First-principles data

O-transfer step from adsorbed CH2CH(CH2)O to the Mo(111) surface, CH2CH(CH2)O* → CH2CHCH2* + O* by r2SCAN+rVV10//rev-vdW-DF2 (remark: not checked against measurements) → reaction energy relative to isolated adsorbed species, without coadsorbate interactions -1.31 eV
H-transfer step from adsorbed CHC to the Ru(0001) surface, CHC* → C2* + H* by optB88-vdW//rev-vdW-DF2 (remark: not checked against measurements) → reaction energy relative to isolated adsorbed species, without coadsorbate interactions 0.52 eV
CNH(ads) → CN(ads) + H(ads) on Si-terminated PtSi(011) (axes b < a < c) by rev-vdW-DF2 (remark: not checked against measurements) → reaction energy relative to isolated adsorbed species, without coadsorbate interactions -1.06 eV
the reaction CH2CHC* → CHCHC* + H* on Al-terminated Al3Ti(110) by r2SCAN+rVV10//rev-vdW-DF2 (remark: not checked against measurements) → reaction energy relative to isolated adsorbed species, without coadsorbate interactions 0.17 eV